First-principles data

Task: estimate the DFT (PBEsol) result for the band of the antisymmetric Si-O stretch of OH bonded to Si (mixed with the bend of OH bonded to Si; one mode per cell) at the reacting site before the step O-H* + HfCl4 → O-HfCl3* + HCl on amorphous SiO2 with 4.1 OH per nm² (1.5 nm² cell) (remark: not checked against measurements; one small patch, and a learned potential made the glass; rough, from few k-points).
Answer: in-plane IR intensity per cell (x + y) 22 km/mol